{"compound": "sphalerite ZnSe", "system": "In substituting for Zn, charge state +1, free-carrier scattering neglected, defect concentration 1 × 10²⁰ cm⁻³, T = 300 K, RTA", "method": "HSE06 (partly with r2SCAN force constants) + T-matrix and Boltzmann transport", "remark": "the same calculation in r2SCAN missed its lab check on dopants that give free carriers; the defect's scattering is probably a little low", "phonon frequency (below which 50% of the heat is carried) [THz]": 1.4, "phonon mean free path (below which 50% of the heat is carried) [nm]": 90}
{"compound": "wurtzite ZnO", "space_group": "P6₃mc", "system": "N substituting for O, neutral charge state, 1 unpaired electron, defect concentration 1 × 10²⁰ cm⁻³, T = 300 K, RTA", "method": "HSE06 (partly with r2SCAN force constants) + T-matrix and Boltzmann transport", "remark": "the same calculation in r2SCAN missed its lab check; leaves out scattering by the defect's spin or reorientation; the change in the bonds probably reaches beyond the atoms calculated", "phonon frequency (below which 50% of the heat is carried) [THz]": 2.3, "phonon mean free path (below which 50% of the heat is carried) [nm]": 73}
{"compound": "w-AlN", "system": "Ir substituting for Al, defect charge -1, spin moment 3 μ_B, concentration 1·10²⁰ cm⁻³, RTA solution at T = 300 K, neglecting scattering by free electrons and holes", "method": "r2SCAN + T-matrix and Boltzmann transport", "remark": "this method missed its lab check on dopants that give free carriers; the defect's scattering is probably a little low; leaves out scattering by the defect's spin or reorientation", "phonon frequency (below which 50% of the heat is carried) [THz]": 6.4, "phonon mean free path (below which 50% of the heat is carried) [nm]": 67}
{"compound": "α-Ga₂O₃", "system": "La substituting for Ga, charge q = 0, with off-site relaxation of La, n_def = 1×10²⁰ cm⁻³, T = 300 K, relaxation-time approx.", "method": "PBEsol (partly with r2SCAN force constants) + T-matrix and Boltzmann transport", "remark": "the same calculation in r2SCAN missed its lab check; the change in the bonds probably reaches beyond the atoms calculated", "phonon frequency (below which 50% of the heat is carried) [THz]": 2.3, "phonon mean free path (below which 50% of the heat is carried) [nm]": 55}
{"compound": "corundum (Al₂O₃)", "system": "S substituting for O, BTE-RTA, T = 300 K, n_def = 1 × 10^20 cm^-3, charge q = +4, S relaxed into a vacancy–S_i-like complex, phonon–electron scattering omitted", "method": "PBEsol (partly with r2SCAN force constants) + T-matrix and Boltzmann transport", "remark": "the same calculation in r2SCAN missed its lab check on dopants that give free carriers; the defect's scattering is probably a little low", "phonon frequency (below which 50% of the heat is carried) [THz]": 3.7, "phonon mean free path (below which 50% of the heat is carried) [nm]": 46}
{"compound": "hexagonal InN", "system": "W substituting for In, charge state +3, free-carrier scattering neglected, defect concentration 1 × 10²⁰ cm⁻³, T = 300 K, RTA", "method": "HSE06 (partly with r2SCAN force constants) + T-matrix and Boltzmann transport", "remark": "the same calculation in r2SCAN missed its lab check on dopants that give free carriers; the defect's scattering is probably a little low; from a small supercell, whose images affect the defect strongly", "phonon frequency (below which 50% of the heat is carried) [THz]": 1.4, "phonon mean free path (below which 50% of the heat is carried) [nm]": 550}
{"compound": "rutile SnO2", "space_group": "P42/mnm", "system": "Cr on Sn's site, neutral, 2 unpaired electrons, 1e20 defects/cm³, 300 K, relaxation-time approximation", "method": "HSE06 (partly with r2SCAN force constants) + T-matrix and Boltzmann transport", "remark": "the same calculation in r2SCAN missed its lab check; leaves out scattering by the defect's spin or reorientation", "phonon frequency (below which 50% of the heat is carried) [THz]": 2.8, "phonon mean free path (below which 50% of the heat is carried) [nm]": 83}
{"compound": "diamond (C)", "system": "interstitial Mg, charge state -2, free-carrier scattering neglected, defect concentration 1 × 10²⁰ cm⁻³, T = 300 K, RTA", "method": "PBEsol (partly with r2SCAN force constants) + T-matrix and Boltzmann transport", "remark": "the same calculation in r2SCAN missed its lab check on dopants that give free carriers; from a small supercell, whose images affect the defect strongly", "phonon frequency (below which 50% of the heat is carried) [THz]": 3.7, "phonon mean free path (below which 50% of the heat is carried) [nm]": 2400}
{"compound": "GaInZnO₄", "space_group": "R3m", "system": "B substituting for In, ordered model, charge +3, 1 unpaired electron, B relaxed off the site, no free-carrier scattering, 1e20 defects/cm³, 300 K, relaxation-time approximation", "method": "r2SCAN + T-matrix and Boltzmann transport", "remark": "this method missed its lab check on dopants that give free carriers; the defect's scattering is probably a little low; leaves out scattering by the defect's spin or reorientation; the real, disordered material conducts heat much less well", "phonon frequency (below which 50% of the heat is carried) [THz]": 1.3, "phonon mean free path (below which 50% of the heat is carried) [nm]": 220}
{"compound": "wurtzite GaN", "space_group": "P63mc", "system": "interstitial Fe, charge +1, 3 unpaired electrons, no free-carrier scattering, 1e20 defects/cm³, 300 K, relaxation-time approximation", "method": "HSE06 (partly with r2SCAN force constants) + T-matrix and Boltzmann transport", "remark": "the same calculation in r2SCAN missed its lab check on dopants that give free carriers; the defect's scattering is probably a little low; leaves out scattering by the defect's spin or reorientation", "phonon frequency (below which 50% of the heat is carried) [THz]": 2.0, "phonon mean free path (below which 50% of the heat is carried) [nm]": 950}
{"compound": "wurtzite BeO", "space_group": "P6₃mc", "system": "P substituting for Be, charge state +1, free-carrier scattering neglected, defect concentration 1 × 10²⁰ cm⁻³, T = 300 K, RTA", "method": "PBEsol (partly with r2SCAN force constants) + T-matrix and Boltzmann transport", "remark": "the same calculation in r2SCAN missed its lab check on dopants that give free carriers; the defect's scattering is probably a little low; from a small supercell, whose images affect the defect strongly; rough, as an atom is too loosely held to be harmonic", "phonon frequency (below which 50% of the heat is carried) [THz]": 10, "phonon mean free path (below which 50% of the heat is carried) [nm]": 30}
{"compound": "zinc-blende InP", "system": "interstitial C, charge state +2, free-carrier scattering neglected, defect concentration 1 × 10²⁰ cm⁻³, T = 300 K, RTA", "method": "r2SCAN + T-matrix and Boltzmann transport", "remark": "this method missed its lab check on dopants that give free carriers; the defect's scattering is probably a little low", "phonon frequency (below which 50% of the heat is carried) [THz]": 0.75, "phonon mean free path (below which 50% of the heat is carried) [nm]": 410}
{"compound": "zinc-blende GaSb", "space_group": "F-43m", "system": "Er on Ga's site, neutral, Er relaxed off the site, like an interstitial beside a vacancy, 1e20 defects/cm³, 300 K, relaxation-time approximation", "method": "PBEsol (partly with r2SCAN force constants) + T-matrix and Boltzmann transport", "remark": "the same calculation in r2SCAN missed its lab check; from a small supercell, whose images affect the defect strongly; the host's gap nearly or wholly closes in this functional", "phonon frequency (below which 50% of the heat is carried) [THz]": 0.70, "phonon mean free path (below which 50% of the heat is carried) [nm]": 540}
{"compound": "zinc-blende GeSi", "system": "interstitial Au, modeled as ordered, q = +1 defects at 1E20/cm³, 300 K, single-mode relaxation-time approximation, no phonon scattering by electrons or holes", "method": "r2SCAN + T-matrix and Boltzmann transport", "remark": "this method missed its lab check on dopants that give free carriers; may not be converged in the phonon mesh; the real, disordered material conducts heat much less well; rough, as an atom is too loosely held to be harmonic", "phonon frequency (below which 50% of the heat is carried) [THz]": 2.1, "phonon mean free path (below which 50% of the heat is carried) [nm]": 74}